Calculated properties

Sn8AuPd (#21); PW91; formation energy -0.13 eV/atom
BaNiGaF7 (C2/c); PBE+U; maximum local spin moment 1.840 Bohr magnetons
AgLaSTe (#14); PBE0@PBE; theoretical band gap 2.13 eV
ordered GaP0.5As0.5 (#156), at the lattice parameters of In2PAs; PBE (remark: doubtful); Voigt–Reuss–Hill shear modulus 28.75 GPa; Hill-averaged Young's modulus 56.16 GPa; elastic constant C11 57.63 GPa; elastic constant C12 0.51 GPa; elastic constant C13 -4.43 GPa; elastic constant C33 62.40 GPa